Within r2SCAN meta-GGA, YOs2 (space group Fd-3m) is found to have a crystallographic density Dx of 14.51 g/cm³, a signed distance to the hull of all other phases (positive above) of 44 meV/atom, an E_coh per atom of 7.07 eV per atom and a DOS at the Fermi level of 1.05 per eV per atom. La2Th (space group P-3m1) was studied in linear response in LDA, where its Stoner factor (maximum value) equals 0.57. LiCu2VS4 (space group Fmm2) (temperature: 300) was studied in Boltzmann equation in r2SCAN, where its Tr(κL)/3 at 300 K from DFT (r2SCAN) and the Boltzmann transport equation equals 5.60 W m-1 K-1, its lattice thermal conductivity along the least conductive direction at 300 K (r2SCAN) equals 1.63 W m-1 K-1, its lattice thermal conductivity anisotropy κ_max/κ_min at 300 K (r2SCAN) equals 4.8, its r2SCAN average phonon linewidth-to-frequency ratio at 300 K equals 2.2 % and its relative coherence contribution to the lattice thermal conductivity at 300 K (BTE, r2SCAN) equals 2 %. Within r2SCAN with independent particles and HSE06's gap, Zn6Ge3Se5S7 (space group P222_1) is found to have an IPA optical dielectric constant of 6.27, a polarization anisotropy of the absorption onset of 0.06 eV, a theoretical maximum solar cell efficiency for a film 500 nm thick of 10.1 % and an α(589 nm) of 0.00 per μm. Within r2SCAN, from the Fermi surface, YScSe4 (space group P4mm) is found to have a direction-averaged plasma frequency of 5.38 eV. Within r2SCAN meta-GGA, Ru3P2 (space group Pn-3m) is found to have a formation energy per atom of -0.34 eV per atom. Within r2SCAN+rVV10, Ca3GeSe4 (space group Pmn21) is found to have a theoretical bandgap of 1.22 eV. Within r2SCAN+rVV10, Sn2TeSe (space group R3m) is found to have a formation energy per atom of -0.34 eV per atom. gamma-CuI (space group F-43m) was studied in r2SCAN meta-GGA, where its formation energy per atom equals -0.19 eV per atom. In experiments on it, the formation enthalpy is -0.351 eV/atom (298.15 K). Within r2SCAN+D4, Ti3H5Se8 (space group P-1) (remark: the magnetic order is undecided) is found to have a net magnetization of 0.05 μB per atom. rock-salt YP (space group Fm-3m) was studied in r2SCAN meta-GGA, where its electron-phonon resistivity at 300 K equals 34.5 μΩ cm. Within r2SCAN+rVV10, AgCdTeI (space group R3m) is found to have a net magnetization of 0.00 μB per atom. Within r2SCAN meta-GGA, LaAuPb2 (space group P4/nmm) is found to have a net magnetization of 0.00 μB per atom. Within HSE06 hybrid DFT, Te7O12F4 (space group P1) is found to have a theoretical bandgap of 4.40 eV. K6HfTi2O9 (space group Amm2) was studied in r2SCAN meta-GGA, where its net magnetization equals 0.00 μB per atom. Pd2Al (space group Pnma) was studied in r2SCAN, from the optical spectrum, where its intraband plasma energy ħω_p equals 5.02 eV.